Calculated properties

SiO2 on Si(001) (model 2), Si atom (bonded to 1 O at 1.65 Å and 3 Si at 2.32 to 2.39 Å; 1.7 Å from the defect's centre; 1.2 Å into the Si from the interface) at an O vacancy with added H (charge 0; spin moment 1 μB; 1.1 Å into the Si from the interface) in a stack / r2SCAN ΔSCF on HSE06 geometries (remark: atoms' shifts narrowly missed their lab check; one small model of the interface; the mean of any spin-split line; the passivant doesn't stay bonded at the defect; the frozen core made Si's shifts 12% too large in test molecules) / core-level Si 2p binding-energy shift (relative to the same atom without the defect): -0.83 eV
diamond cubic Si in Fd-3m, H_i–Pt_Si complex, charge +1, atom: Si with 1 H at 1.75 Å, 3 Si at 2.32 to 2.37 Å and 1 Pt at 2.42 Å, 1.8 Å from the defect / r2SCAN ΔSCF (remark: such values missed their lab check; one k-point can split like atoms by about 0.3 eV; the frozen core may make Si's shifts 10 to 20% too large; less sure, as charge may have moved towards the hole) / core-level Si 2p binding-energy shift (relative to the perfect crystal): 0.68 eV / final-state (screening) part of the Si 2p shift (relative to the perfect crystal): -0.07 eV